Calculated properties

sphalerite-structure AlN:(Mg,Hf) with 12.5 at.% Mg and 12.5 at.% Hf relative to all cations, fully relaxed, single Al36Mg6Hf6N48 SQS
functional: r²SCAN
remark: not checked against measurements
lattice constant a: 4.482 Å

GaAs (space group F-43m), ordered alloy with C on 1 of 8 Ga sites, neutral Ga7CAs8 cell of symmetry F-43m, in tension along [111], other stresses relaxed
functional: r²SCAN
remark: run without spin, though a magnetic state lies lower at the highest stress
transverse strain (perpendicular to the load and to [1-10], at 10.6% tensile strain): -1.8 %
transverse strain (perpendicular to the load and to [1-10], at 11.2% tensile strain): -1.8 %

pristine β-Si3N4(0001), Cl atom (bonded to Si) of intact adsorbed SiCl4, adsorbed at a surface density of 0.67 × 10¹⁴ per cm²
functional: r2SCAN on r2SCAN+rVV10 geometries
remark: the surface is metastable, as it has a lower form; at best metastable, as a reacted form is lower
Bader charge of Cl (ground state): -0.69 e

gas-phase oxidative addition Ir(C2H4)Cp + CH3OH → IrH(C2H4)(CH3O)Cp
functional: PBE0-D3(BJ)//ωB97X-D3(BJ)
remark: the same calculation in ωB97M-V missed its lab check on transition metals' reaction enthalpies
reaction enthalpy at 298 K: -88.3 kJ/mol